Computed values

| Crystal | Space group | Case | Theory | Theoretical E$_{gap}$ [eV] |
|---|---|---|---|---|
| Sc$_{2}$Te$_{3}$ | Fddd | at p = 2 GPa | DFT (r2SCAN) | 0.16 |
| CeNF | R-3m | +1.8% [1-100]/[0001] shear strain | hybrid DFT (HSE06) | 2.19 |
| TaSn$_{2}$S$_{2}$Se$_{4}$ | Cm | - | DFT-PBEsol | 0.00 |
| InAl$_{3}$P$_{4}$ | Amm2 | - | evGW0@PBEsol | 2.03 |
| Cu$_{2}$MnSiS$_{3}$Se | Cm | same cell size and shape as Cu$_{2}$CdSiS$_{3}$Se | PBEsol0 | 2.98 |
| TiS$_{2}$Br$_{2}$ | C2/m | - | r²SCAN+D3(BJ) | 1.14 |
| Na2LaInSe4 | P2/m | on the lattice of Na2LaBiSe4 | r²SCAN0 | 2.21 |
| IF$_{3}$ | P-1 | - | r²SCANh | 2.97 |